DFT results

At the HSE06 level, Pt5Al in Cmmm shows a density of states within about 0.4 eV of the Fermi level of 0.548 states/eV per atom.

According to WC, a mercury-for-silver substitution (14-fold site) in trigonal Mg4Au2Ag3 in P-3m1, #164 (1 in 12) (remark: doubtful) has a density of states within about 0.4 eV of the Fermi level of 0.261 states/eV per atom.

According to rev-vdW-DF2, NbO-type MoN has a density of states within about 0.4 eV of the Fermi level of 0.378 states/eV per atom.

According to mBEEF, Mg5In2Ga in C2/m has a density of states within about 0.4 eV of the Fermi level of 0.363 states/eV per atom.